Calculated properties

crystal & space group & theory & D(E_F) [per eV per atom] \\
\hline
trigonal Y-V-Ga compound Y2VGa6 & P-3m1 & r²SCAN & 0.35 \\
monoclinic scandium magnesium oxide Sc4MgO & C2/c & r²SCAN & 0.88 \\